Simulation summary

r2SCAN+rVV10 run on α-cristobalite SiO2(101) with a single-silanol density of 4.9 nm⁻², band of the O-H stretch of OH bonded to Hf (one mode per cell) at the reacting site after the step Hf-O-H* + ZnEt2 → Hf-O-ZnEt* + C2H6 (earlier: HfCl4 binds at O-H and loses Cl as HCl, then H2O replaces the grafted group's Cl with OH, releasing HCl (three times)), 1.6 nm² surface cell (remark: such values missed their lab check in r2SCAN+rVV10; the product may have lower forms) finished: vibrational frequency in the harmonic approximation = 3863 cm^-1, ν_anh (Morse estimate) = 3677 cm^-1, ν̃_harm with H replaced by ²H = 2814 cm^-1